Calculated properties

Q: What does r²SCAN+rVV10 give for RuPoBr₆ (space group P1)?
A: The computed least direct gap is 0.42 eV.

Task: estimate the r²SCAN+rVV10 result for HfInBiSe (space group P2).
Answer: density 8.27 g/cm³, energy above competing phases 53 meV/atom, cohesive energy 4.30 eV/atom and states at Fermi level 0.16 per eV per atom